[GGA-PBE] LuGa2AlO6 (space group Cm, No. 8), +1.5% (001) biaxial strain: elastic strain energy = 4.419 meV/atom, average of the two in-plane principal stresses (tension taken as positive) = 4.158 GPa
[RPBE] Ga2Cu (space group P-3m1, No. 164), fixed Al2Cu cell: electronic DOS in a window of about ±0.2 eV centered on the Fermi energy = 0.277 states/eV per atom, average vF = 10.26 10⁵ m/s
[LAK] ilmenite sodium metabismuthate (space group R-3, No. 148): theoretical VBM–CBM gap = 1.71 eV; vs experiment: band gap 2.6 eV
[SevenNet-0 (machine-learned potential)] Sc2BGe2 (space group I4/mmm, No. 139) (remark: doubtful: it relaxed to a cell whose proportions differ from the given one's by over 8%): E_form = -0.10 eV/atom
[GGA-PBEsol] Ni (space group Fm-3m), spins alternating (001) planes: ρ = 9.450 g/cm^3, mean distance to the closest neighbouring atom = 2.442 angstrom; vs experiment: Ni (cubic, Fm-3m): density 8.9 g/cm³ (293 K)
[GGA-PBE] hafnium monosilicide (space group Cmmm, No. 65) (remark: doubtful): electronic DOS in a window of about ±0.2 eV centered on the Fermi energy = 0.474 states/eV per atom
[GGA-PBEsol] Ga5AlN6 (space group Cm), +1.6% biaxial strain in the (010) plane: maximum distance from Al to its first-shell neighbors = 1.918 angstrom, strain component in the direction normal to (010) = -0.819 %
[GFN1-xTB (tight binding)] NbWS4 (space group P-6m2), -1% biaxial strain in the (0001) plane: mean atomic volume = 16.5 Å³ per atom